{"compound": "MgSnO2", "space_group": "P4mm", "system": "at a pressure of 3 GPa", "method": "PBE+D3(BJ)", "unit-cell parameter a [Å]": 3.835, "c [Å]": 4.190, "ρ [g/cc]": 4.716, "mean nearest-neighbour distance [Å]": 2.045}
{"compound": "Cu7AgO4", "space_group": "P2/m", "method": "DFT-PBEsol", "unit-cell parameter a [Å]": 4.294, "lattice parameter b [Å]": 5.731, "c [Å]": 6.488, "ρ [g/cc]": 6.500, "mean nearest-neighbour distance [Å]": 1.856, "β (conventional cell) [deg]": 99.33}
{"compound": "In4PSb3", "space_group": "Pmm2", "method": "DFT-PBEsol", "unit-cell parameter a [Å]": 4.502, "lattice parameter b [Å]": 9.026, "c [Å]": 6.328, "ρ [g/cc]": 5.525, "mean nearest-neighbour distance [Å]": 2.690, "distance from antimony to the closest atom in its first coordination shell [Å]": 2.792}
{"compound": "K4Ni7Si2", "space_group": "R-3m", "method": "DFT-PBE", "unit-cell parameter a [Å]": 5.583, "c [Å]": 27.42}